Computed values

AlN(10-10) passivated with one NH2 group on every outermost Al and one H atom on every outermost N, band of the C-C stretch of CH3 bonded to C (mixed with the rock of CH3 bonded to C; one mode per cell) at the reacting site after the step N-H* + Hf(NEtMe)4 → N-Hf(NEtMe)3* + HNEtMe, 0.9 nm² per periodic cell by r²SCAN+rVV10 (remark: noisy force constants; the product may have lower forms) → longitudinal interatomic force constant (Cartesian IFC) of the bond 16.7 eV/Å², relative weight of the specified vibration in the band 27 %